Task: estimate the r2SCAN meta-GGA result for AlTaW₂ [#225].
Answer: formation energy per atom 0.12 eV per atom

Task: estimate the HSE06 hybrid DFT result for BrC₂CsN₂ [#166].
Answer: theoretical minimum direct energy gap 6.751 eV

Task: estimate the DFT (PBEsol) result for I₄Na₂Pb [#65] (+1.2% biaxial strain in the (001) plane) (remark: without LO-TO splitting).
Answer: highest Γ-point phonon frequency 155 cm-1

Task: estimate the TM result for MgHgSe2 [I-42d] (+2% uniaxial strain along [001]).
Answer: theoretical energy band gap 1.03 eV

Q: What does DFT (PBEsol) give for LaTi₂Zn₄ [#139]?
A: The DOS near EF (about ±0.2 eV) is 0.663 states/eV per atom, the Hill-averaged shear modulus GH is 62.07 GPa, the VRH Young's modulus is 152.9 GPa, the elastic modulus C11 is 173.8 GPa, the elastic modulus C12 is 59.53 GPa and the elastic modulus C13 is 51.36 GPa.

Task: estimate the OFR2 result for InPd₃ [#221] (+0.75% biaxial strain in the (111) plane).
Answer: DOS near EF (about ±0.2 eV) 0.811 states/eV per atom, Fermi-surface average of vF 3.534 10⁵ m/s, E(ε) − E(0) 1.429 meV/atom and average of the two in-plane principal stresses (tension taken as positive) 1.955 GPa

Task: estimate the OFR2 result for CsO₂Sb [#15].
Answer: formation energy per atom -1.56 eV per atom

Q: What does HSE06 hybrid DFT give for AgClSSr [#129] (+2.4% uniaxial strain along [001])?
A: The theoretical energy band gap is 2.11 eV.

Q: What does HSE06 hybrid DFT give for AgBi₂CuS₂Te₂ [#5]?
A: The theoretical energy band gap is 0.84 eV.

Q: What does PET-OMAD-S (machine-learned potential) give for La₅PdSn₂ [#139]?
A: The formation energy per atom is -0.61 eV per atom.

Task: estimate the SevenNet-l3i5 (machine-learned potential) result for Ca₂IO₆Rb [#148].
Answer: volume 16.3 Å³ per atom

Task: estimate the DFT (PBEsol) result for MgCN2 [P63/mmc] (-3.6% uniaxial strain along [1-100]).
Answer: E(ε) − E(0) 6.118 meV/atom and σ_uniaxial (tensile > 0) -4.873 GPa

Q: What does DFT (PBEsol) give for Sc2IrCu [Fm-3m] (+0.8% biaxial strain in the (110) plane)?
A: The lowest optical phonon frequency at Γ (imaginary shown as negative) is 97.89 cm-1.

Q: What does r2SCAN meta-GGA give for otavite (cadmium carbonate) [#167] (at 3 GPa)?
A: The Hill-averaged shear modulus GH is 37.81 GPa, the VRH Young's modulus is 102.8 GPa, the elastic modulus C11 is 217.6 GPa, the elastic modulus C12 is 118.0 GPa and the elastic modulus C13 is 97.14 GPa.

Task: estimate the DFT (PBEsol) result for InSc₈ZnZr₂ [#139].
Answer: elastic modulus C33 94.52 GPa, elastic modulus C44 59.30 GPa, Hill-averaged Poisson ratio 0.266, vL (polycrystal) 5.108 km s⁻¹, transverse acoustic velocity vT in polycrystalline form 2.883 km s⁻¹ and ΘD (elastic) 340.0 K

Task: estimate the HSE06 hybrid DFT result for C₄MoNbSi₂ [#156] (at 4 GPa).
Answer: DOS near EF (about ±0.2 eV) 0.318 states/eV per atom

Task: estimate the r2SCAN meta-GGA result for ordered Ge₀.₄Sn₀.₆ [#160] (+4.5% biaxial strain in the (0001) plane).
Answer: volume 32.3 Å³ per atom

Q: What does SevenNet-0 (machine-learned potential) give for BiGa₅P₄ [#160]?
A: The lowest optical phonon frequency at Γ (imaginary shown as negative) is 22.54 cm-1.

Task: estimate the DFT (PBEsol) result for FePdScZr [#139].
Answer: magnetic moment per atom 0.03 μ_B/atom

Q: What does r2SCAN meta-GGA give for CSc₆Sn₂ [#164] (on the lattice of Sc6Sn2O)?
A: The ρ(300 K) is 67.4 μΩ·cm.

Q: What does r2SCAN-L give for Al₂Ga₃Sc [#164]?
A: The theoretical energy band gap is 0.00 eV.

Task: estimate the HSE06 hybrid DFT result for B₄VY [#191] (remark: doubtful: it includes the strain energy of another functional's geometry).
Answer: formation energy per atom -0.73 eV per atom

Task: estimate the HSE06 hybrid DFT result for Se₄VY [#88].
Answer: lowest optical phonon frequency at Γ (imaginary shown as negative) 42.90 cm-1

Task: estimate the HSE06 hybrid DFT result for MgInGaTe4 [I-4].
Answer: theoretical energy band gap 2.11 eV